First-principles data

Compound & Symmetry & Functional & Mean atomic volume [Å^3/atom] \\
\hline
HfAsS & Immm & r2SCAN+rVV10 & 18.7 \\
Y3Rh & Pnma & r2SCAN & 27.3 \\